| Compound | Symmetry | Functional | ⟨d⟩ from the Pb site to its 6 NNs [Å] |
|---|---|---|---|
| Pb3Sb | Pm | DFT-PBEsol | 3.356 |
| monoclinic PbWSe₄ | P2/m | rev-vdW-DF2 | 2.969 |
| monoclinic SnPbSeTe | Cm | DFT-PBEsol | 3.113 |